Ba6N3Te (P21/m) | HSE06 | calculated band gap E_g: 0.00 eV
Sr4LaO(BO3)3 (Cm) | r²SCAN | per-atom electron population of the occupied O(2p) states: 5.1 | centroid of the occupied O 2p PDOS (E_VBM = 0): -2.12 eV
BaCu2V2O8 (P-1) | r²SCAN+U | distance between the nearest vanadium and oxygen atoms: 1.66 Å | distance between the nearest copper and oxygen atoms: 1.94 Å | distance between the nearest barium and oxygen atoms: 2.80 Å
C₁₄H₉F₃N₃ (P1̄) | r²SCAN+rVV10 | per-atom electron population of the occupied C(2p) states: 2.6 | centroid of the occupied C 2p PDOS (E_VBM = 0): -5.93 eV | per-atom electron population of the occupied H(1s) states: 0.7 | centroid of the occupied H 1s PDOS (E_VBM = 0): -6.71 eV | per-atom electron population of the occupied N(2p) states: 3.1 | centroid of the occupied N 2p PDOS (E_VBM = 0): -5.36 eV
Cs3Sc2PuS6 (C2/m) | r²SCAN+rVV10 shifted to the HSE06 gap | calculated absorption edge offset above E_g: 0.25 eV | threshold energy for direct absorption of 10 per micrometer: 3.51 eV | direct absorption coefficient at 589 nm: 0.00 per μm | ideal solar cell efficiency for a 0.5 μm thick absorber with direct absorption only: 12.6 %
Y₉InSi₃S₂₁ (R3) | r²SCAN | distance between the nearest silicon and sulfur atoms: 2.10 Å | distance between the nearest indium and sulfur atoms: 2.57 Å | distance between the nearest yttrium and sulfur atoms: 2.68 Å
Y₂Fe₂Si₂B (C2/m) | r²SCAN | free-carrier plasma frequency: 2.25 eV | root mean square (RMS) electron velocity on the Fermi surface: 3.01 ×10⁵ m/s | ρλ: 33.8 ×10⁻¹⁶ Ω m² | ω_p,min: 1.29 eV | largest principal value of ω_p: 2.92 eV | figure of merit ρλ along the optimal transport axis: 20.2 ×10⁻¹⁶ Ω m²
FeRh2Se4 (C2/m) | r²SCAN | hull distance: 41 meV per atom | cohesion energy: 4.11 eV atom⁻¹ | ρ: 7.18 g/cm³